| crystal | case | theory | length of the new Cl-Zr bond in the product [Å] |
|---|---|---|---|
| β-ZrF₄(100) bearing one additional ZrF₄ unit | ligand transfer F* + AlCl(CH3)2 → Cl* + AlF(CH3)2, which hands Cl to the added Zr atom (originally bonded to 6 F; already with 2 Cl in place of as many F), 1.54 nm² cell | r2SCAN+rVV10 | 2.32 |